DFT results

5-layer stack of BN in Ab Bc Ca Ac Ca stacking, stacking order: bottom → top, anions: uppercase; rev-vdW-DF2 with spin-orbit coupling (remark: not checked against measurements); conduction band minimum relative to the vacuum above (at M): -1.809 eV; share of the conduction band minimum on layer 1 from the bottom: 2 %; share of the conduction band minimum on layer 2 from the bottom: 12 %; share of the conduction band minimum on layer 3 from the bottom: 34 %; share of the conduction band minimum on layer 4 from the bottom: 40 %; share of the conduction band minimum on layer 5 from the bottom: 11 %